At the DFT (PBEsol) level, BiSnInAu3 in R3, No. 146 (strained +1.8% in shear between [11-20] and [1-100]) shows an average DOS within approximately ±0.2 eV of the Fermi level of 0.418 states/eV per atom, an energy relative to the unstrained structure of 0.163 meV/atom and a shear stress τ of 0.105 GPa.
At the HSE06 hybrid DFT level, GaZrHf in P4/nmm, No. 129 shows an average DOS within approximately ±0.2 eV of the Fermi level of 0.663 states/eV per atom.
According to WC, InAgHf in P6_3/mmc, No. 194 has an average DOS within approximately ±0.2 eV of the Fermi level of 0.717 states/eV per atom.
According to AM05, Pb2Si3Ge5 in R3m, No. 160 has an average DOS within approximately ±0.2 eV of the Fermi level of 0.135 states/eV per atom.
At the vdW-DF3-opt2 level, MoTiSSe3 in P3m1, No. 156 (biaxial ε∥ = +0.8%, (0001) plane) shows an average DOS within approximately ±0.2 eV of the Fermi level of 0.357 states/eV per atom, an energy relative to the unstrained structure of 1.546 meV/atom and a mean biaxial stress (tension positive) of 1.515 GPa.
According to mBEEF, Cu2Ta3 in I4/mmm, No. 139 has an average DOS within approximately ±0.2 eV of the Fermi level of 0.550 states/eV per atom.
At the HSE06 hybrid DFT level, TiTaAl4 in Amm2 shows an average DOS within approximately ±0.2 eV of the Fermi level of 0.327 states/eV per atom.
At the rVV10 level, Ge2SSe2Te in P3m1, No. 156 shows an average DOS within approximately ±0.2 eV of the Fermi level of 0.547 states/eV per atom, a c11 of 73.59 GPa, a c12 of 56.91 GPa, a c13 of 17.55 GPa, a c33 of 32.48 GPa and a c44 of -2.93 GPa.
According to HSE06 hybrid DFT, La2Y2ON3 in Pm, No. 6 has an average DOS within approximately ±0.2 eV of the Fermi level of 0.164 states/eV per atom, a G_VRH of 93.48 GPa, an E_VRH of 232.2 GPa, a polycrystalline Poisson's ratio ν (Hill average) of 0.242, a longitudinal acoustic velocity (polycrystalline average) of 6.426 km s⁻¹ and a shear sound speed (polycrystalline) of 3.749 km s⁻¹.
According to v2-sregTM, Ir2Ti3Si3 in P-62m, No. 189 has an average DOS within approximately ±0.2 eV of the Fermi level of 0.683 states/eV per atom.
At the r2SCAN+SOC level, PtIrLa in Imma, No. 74 shows an average DOS within approximately ±0.2 eV of the Fermi level of 0.586 states/eV per atom.
At the HISS level, Pt4MoTa in Pmmm, No. 47 shows an average DOS within approximately ±0.2 eV of the Fermi level of 0.378 states/eV per atom.
At the MS-B86bl level, Ga3InN3As in Cm, No. 8 shows an average DOS within approximately ±0.2 eV of the Fermi level of 0.059 states/eV per atom.
At the r2SCAN+rVV10 level, MoPt2-type Pt2V shows an average DOS within approximately ±0.2 eV of the Fermi level of 0.642 states/eV per atom and an average electron speed at the Fermi level of 4.947 10⁵ m/s.
According to SCAN, ZrTiSSe3 in P3m1, No. 156 (in the TiMoSSe3 lattice) has an average DOS within approximately ±0.2 eV of the Fermi level of 0.169 states/eV per atom.
At the TM level, Al6ScY2 in P6/mmm, No. 191 (in the Y2ScGa6 lattice) (remark: doubtful: it relaxed to a cell whose proportions differ from the given one's by over 8%) shows an average DOS within approximately ±0.2 eV of the Fermi level of 0.415 states/eV per atom.